DFT results

Crystal, Space group, Case, Method, Result
Mo1 S2 Se2 W1, #187, biaxially strained by +1.5% in the (0001) plane, rev-vdW-DF2, strain energy Es 6.540 meV/atom; mean in-plane stress σ∥ (positive = tensile) 3.502 GPa
Al1 B1 N2, #26, [100] axis strained uniaxially by +2%, PBEsol, lowest optical phonon frequency at Γ (imaginary shown as negative) 252.2 cm^-1; ⟨ε∞⟩ 4.841; polarization-averaged long-wavelength refractive index 2.200